DFT results

nitrogen vacancy with an added hydrogen atom near the interface of Al2O3 deposited on GaN(0001), in the GaN, 0.9 Å away from interface 2 with Al2O3, nitrogen face (000-1) | hybrid DFT (HSE06) (remark: one site in one model) | net spin moment (charge state 0): 0.00 μB | length of the H atom's shortest bond, to Ga (charge state 0): 1.646 Å | intrinsic atomic orbital (IAO) charge of the H atom (charge state 0): -0.21 e
N on O's site near the interface of amorphous Al2O3 on amorphous InGa3Zn2O8, 6.3 Å into the amorphous InGa3Zn2O8 from interface 1, at a site bonded to 1 Ga + 2 In + 1 Zn | hybrid DFT (HSE06) (remark: one site in one model) | net spin moment (charge state +4): 1 μB | length of the N atom's shortest bond, to O (charge state +4): 1.301 Å | intrinsic atomic orbital (IAO) charge of the N atom (charge state +4): 0.13 e | largest Hirshfeld spin of one atom, on N (charge state +4): 0.52 μB
oxygen-vacancy–hydrogen complex near the interface of m-HfO2(001) grown on a-SiO2, 6.2 angstroms inside the SiO2 (amorphous) from interface 1 | hybrid DFT (HSE06) (remark: one site in one model; the passivant doesn't stay bonded at the defect) | net spin moment (charge state +2): 1 μB | length of the H atom's shortest bond, to O (charge state +2): 1.024 Å | intrinsic atomic orbital (IAO) charge of the H atom (charge state +2): 0.32 e | largest Hirshfeld spin of one atom, on Si (charge state +2): 0.47 μB
one He atom on free-standing graphene with a trivacancy, physisorbed configuration | rev-vdW-DF2 on r2SCAN+rVV10 geometries | net spin moment: 1 μB